Computed values

C₁₀H₁₈CaCl₂N₂O₄ [P2₁/c]; hybrid DFT (HSE06); calculated E_g^dir 6.69 eV; calculated band gap with SOC 6.67 eV
CoPdPt₂O₆ [Cmmm]; r2SCAN+U; average QTAIM charge of Co 1.43 e; average QTAIM charge of Pd 0.95 e; average QTAIM charge of Pt 1.60 e; average QTAIM charge of O -0.93 e
InGe2NbO8 [I-4m2]; hybrid DFT (HSE06); calculated VBM–CBM gap 4.7 eV
LaCu3Au2 [P6/mmm]; DFT (r2SCAN); second-order elastic constant C11 162 GPa; second-order elastic constant C12 90.9 GPa; second-order elastic constant C13 89.2 GPa; second-order elastic constant C33 184 GPa; second-order elastic constant C44 30.4 GPa
K2MnSnF6 [R-3]; r2SCAN+U; ΔH_f -2.8 eV per atom
MgHfCoNi [F4̄3m]; DFT (r2SCAN); ΔH_f -0.3 eV per atom
C₁₂H₁₀N₂O₅Pb [Cc]; r2SCAN+rVV10; 2p orbital population per N atom (occupied states) 3.6; VBM-referenced center of mass of the occupied N 2p partial DOS -3.87 eV; 1s orbital population per H atom (occupied states) 0.6; VBM-referenced center of mass of the occupied H 1s partial DOS -5.85 eV; 6s orbital population per Pb atom (occupied states) 1.9; VBM-referenced center of mass of the occupied Pb 6s partial DOS -4.82 eV
Nb₁₅MoO₄₀F [C2]; r2SCAN with spin–orbit coupling; spin splitting ΔE_VB 0.00 meV; CB spin splitting 0.00 meV
SrMgCr(PO₄)₂ [P1̄]; r2SCAN+U; unsigned quadrupole coupling constant (QCC) of Mg 8.42 MHz; highest nuclear quadrupole resonance frequency of magnesium 2.47 MHz; electric field gradient V_zz at Cr 2.25 ×10²¹ V/m²; EFG asymmetry parameter η at the Cr site 0.92; unsigned quadrupole coupling constant (QCC) of Cr 8.15 MHz; highest nuclear quadrupole resonance frequency of chromium 4.61 MHz
LuPtIn [P6̄2m]; DFT (r2SCAN); ΔH_f -1.1 eV per atom
Sr2AsI [R-3m]; r2SCAN+rVV10 shifted to the HSE06 gap; calculated onset energy in excess of the band gap E_g 0.18 eV; lowest photon energy with direct absorption coefficient α_dir ≥ 10 μm⁻¹ 2.74 eV; direct-transition absorption coefficient α(589 nm) 0.00 per μm; maximum theoretical PV efficiency for a 0.5-micrometer-thick absorber (direct absorption only) 15.1 %
LiIrAl₂ [Fm3̄m]; DFT (r2SCAN); second-order elastic constant C11 189 GPa; second-order elastic constant C12 127 GPa; second-order elastic constant C44 115 GPa
C₂₄H₄₀O₂ [P1̄]; r2SCAN+rVV10; calculated VBM–CBM gap 4.4 eV
C₁₇H₁₃N₃O [P1̄]; r2SCAN+rVV10; shortest H–N distance 1.02 Å; shortest C–H distance 1.08 Å; shortest C–N distance 1.16 Å; shortest C–O distance 1.33 Å; shortest C–C distance 1.36 Å
TlPuO [P4/nmm]; DFT (r2SCAN); electric field gradient V_zz at Tl -19.5 ×10²¹ V/m²; EFG asymmetry parameter η at the Tl site 0.14; electric field gradient V_zz at O 0.63 ×10²¹ V/m²; EFG asymmetry parameter η at the O site 0.36; unsigned quadrupole coupling constant (QCC) of O 0.391 MHz; highest nuclear quadrupole resonance frequency of oxygen 0.115 MHz
C₆H₃O₂NCl₂ [P1̄]; r2SCAN+rVV10; average QTAIM charge of C 0.09 e; average QTAIM charge of H 0.13 e; average QTAIM charge of O -0.47 e; average QTAIM charge of N 0.38 e; average QTAIM charge of Cl -0.19 e
ZnBeTe2 [Pmc21]; r2SCAN+rVV10; second-order elastic constant C44 26.7 GPa; second-order elastic constant C55 26.4 GPa; second-order elastic constant C66 31.4 GPa
YRh₂Ge [P6₃/mmc]; DFT (r2SCAN); CIELAB lightness L* 82; color coordinate a* -1; CIE 1976 b* coordinate 7; C*_ab 7
LaRuSi [P4/nmm]; DFT (r2SCAN); ε_1 at 633 nm 9.2; optical dielectric constant (imaginary part, 633 nm) 18
C₁₀H₁₇NO₅S [C2]; hybrid DFT (HSE06); calculated VBM–CBM gap 5.2 eV
Sr2GaSbS5 [Cmc21]; DFT (r2SCAN); atomic volume 24 Å³/atom
HfZr₂NiIr₂Ga₃ [Amm2]; DFT (r2SCAN); shear modulus G 69.2 GPa; Young modulus 183 GPa; Poisson's ratio 0.32; crystallographic density D_x 11.3 g/cm3; bulk modulus −V(∂P/∂V) 168 GPa; elastic anisotropy index Aᵁ 2.1
LiBiSnTe₃ [P3m1]; r2SCAN shifted to the HSE06 gap with spin–orbit coupling; long-wavelength limit of the optical refractive index n_∞ 5.62; ε_inf 31.6; n at 589 nm 4.60; long-wavelength birefringence 0.741; birefringence value (Δn) at λ = 589 nm 0.656; lowest photon energy with direct absorption coefficient α_dir ≥ 1 μm⁻¹ 0.32 eV
La2CoAgC [P4/mmm]; DFT (r2SCAN); ⟨ε_2^inter⟩ (800–2500 nm) 27